Crystal, Symmetry, Functional, G-modulus [GPa], Modulus of elasticity in tension [GPa], Negative ratio of transverse to axial strain, Density ρ [g cm⁻³], K [GPa], Universal elastic anisotropy (AU)
monoclinic Ag₄Ba₃Ge₂, No. 12, DFT (r2SCAN), 15.9, 42.3, 0.33, 6.21, 40.8, 0.66
tetragonal Co₅Mg₂SiB₂, No. 127, DFT (r2SCAN), 133, 329, 0.24, 6.42, 209, 0.03
monoclinic Al₃InPt₂Sc₂, No. 8, DFT (r2SCAN), 57.8, 149, 0.29, 7.77, 119, 0.68
tetragonal ordered Ba₀.₂₅Ca₀.₇₅Mg, No. 123, DFT (r2SCAN), 12.8, 32.2, 0.26, 2.17, 22.6, 2.9
hexagonal Pt₆BaB₂, No. 191, DFT (r2SCAN), 44.1, 121, 0.38, 14.2, 162, 2.5
tetragonal Ga₂AuPdSr, No. 129, DFT (r2SCAN), 23.6, 64.5, 0.37, 8.52, 81.4, 0.75
Ba3Ag3In, Cmcm, DFT (r2SCAN), 10.8, 29.0, 0.34, 6.11, 30.0, 0.49
CaMg14Hf, P4/mmm, DFT (r2SCAN), 16.5, 43.5, 0.32, 2.50, 39.2, 13
ScIrPtIn, I-4m2, DFT (r2SCAN), 83.4, 216, 0.30, 13.5, 178, 0.35
Rh10As4P, R-3m, DFT (r2SCAN), 80.1, 214, 0.34, 9.98, 216, 1.1
trigonal CuCoHf₂Ge₂, No. 156, DFT (r2SCAN), 90.6, 227, 0.26, 11, 154, 0.11
Pu2P3N7, P21212, DFT (r2SCAN), 109, 275, 0.26, 7.83, 186, 0.16